First-principles data

NbScSr2O6 (C2/m) by vdW-DF-C09 => calculated largest Eg near the Fermi energy 2.925 eV, calculated E_gap (HOMO-LUMO) 2.925 eV
TiNb2HfO8 (Pm), Se-for-O substitution (Se_O) (site 4 of 8), substituted fraction x = 1/16 by PBEsol => electronic density of states near the Fermi level (within about 0.4 eV) 0.176 states/eV per atom
GaIn2ScN4(010) surface (Cm), thickness t = 6.4 Å by r2SCAN => ionisation energy 4.54 eV
ε-HFeO2 (Pmn21) by r2SCAN => calculated E_gap 0.54 eV